Simulation summary

DFT (r2SCAN) gives La₄PdPSeS (space group #10) a calculated density of 6.046 g/cm^3, an average nearest-neighbor distance ⟨dNN⟩ of 2.984 angstrom, a lattice constant a of 7.403 angstrom, a b of 4.238 angstrom, a c-axis length of 7.425 angstrom and a β (conventional cell) of 108.6 degrees.
r2SCAN+rVV10 gives Re₃S₃Se₂Te (space group #8) a calculated density of 8.613 g/cm^3, an average nearest-neighbor distance ⟨dNN⟩ of 2.445 angstrom, a lattice constant a of 17.36 angstrom, a b of 3.228 angstrom, a c-axis length of 6.702 angstrom and a β (conventional cell) of 105.1 degrees.
DFT (r2SCAN) predicts that CdCuBi₄S₈ (space group #12) has a calculated density of 6.209 g/cm^3, an average nearest-neighbor distance ⟨dNN⟩ of 2.537 angstrom, a lattice constant a of 12.89 angstrom, a b of 3.990 angstrom, a c-axis length of 14.68 angstrom and a β (conventional cell) of 116.0 degrees.
DFT-PBEsol gives Mg₃Zn₂SSe₄ (space group #5) a calculated density of 3.838 g/cm^3, an average nearest-neighbor distance ⟨dNN⟩ of 2.430 angstrom, a lattice constant a of 12.79 angstrom, a b of 5.761 angstrom, a c-axis length of 9.093 angstrom and a β (conventional cell) of 134.6 degrees.
r2SCAN+D3(BJ) predicts that Nb₂Pt₂S₆TeSe (space group #8) has a calculated density of 6.683 g/cm^3, an average nearest-neighbor distance ⟨dNN⟩ of 2.424 angstrom, a lattice constant a of 11.47 angstrom, a b of 7.053 angstrom, a c-axis length of 8.184 angstrom and a β (conventional cell) of 133.0 degrees.
DFT (r2SCAN) predicts that TiNb₂SiGe₅ (space group #5) has a calculated density of 7.323 g/cm^3, an average nearest-neighbor distance ⟨dNN⟩ of 2.630 angstrom, a lattice constant a of 4.920 angstrom, a b of 8.544 angstrom, a c-axis length of 6.742 angstrom and a β (conventional cell) of 90.04 degrees.
DFT (r2SCAN) predicts that Nb₂AlW₁₂ (space group #87) has a calculated density of 16.68 g/cm^3, an average nearest-neighbor distance ⟨dNN⟩ of 2.730 angstrom, a lattice constant a of 7.119 angstrom, a c-axis length of 9.500 angstrom, an average distance from Al to its 14 nearest neighbors of 2.931 angstrom and an average distance from Nb to its 14 nearest neighbors of 2.946 angstrom.
Experimentally, InGaZnO4 (R-3m) has a density of 6.1 g/cm³ (single crystal, epitaxial film, X-ray reflectivity). DFT (r2SCAN) gives InGaZnO₄ (space group #8) a calculated density of 6.352 g/cm^3, an average nearest-neighbor distance ⟨dNN⟩ of 1.986 angstrom and an average distance from Zn to its 4 nearest neighbors of 1.992 angstrom.
r2SCAN+D3(BJ) gives ordered Hf₀.₇₅Zr₀.₂₅S₂ (space group #8) a calculated density of 5.414 g/cm^3, an average nearest-neighbor distance ⟨dNN⟩ of 2.537 angstrom, a lattice constant a of 24.50 angstrom, a b of 3.635 angstrom, a c-axis length of 6.294 angstrom and a β (conventional cell) of 104.9 degrees.
DFT-PBEsol predicts that Ga₂Al₁₀As₇PSb₄ (space group #8) has a calculated density of 4.064 g/cm^3, an average nearest-neighbor distance ⟨dNN⟩ of 2.493 angstrom, a lattice constant a of 41.23 angstrom, a b of 4.118 angstrom, a c-axis length of 7.093 angstrom and a β (conventional cell) of 99.89 degrees.
DFT-PBEsol predicts that Rb8Na4BiAs3 (space group Imm2) has a calculated density of 3.401 g/cm^3, an average nearest-neighbor distance ⟨dNN⟩ of 3.360 angstrom, a lattice constant a of 5.495 angstrom, a b of 22.60 angstrom, a c-axis length of 9.510 angstrom and an average distance from Bi to its 3 nearest neighbors of 3.256 angstrom.
DFT-PBEsol gives CsRbNa₂Cd₂O₄ (space group #5) a calculated density of 4.986 g/cm^3, an average nearest-neighbor distance ⟨dNN⟩ of 2.396 angstrom, a lattice constant a of 7.335 angstrom, a b of 10.20 angstrom, a c-axis length of 6.127 angstrom and a β (conventional cell) of 126.5 degrees.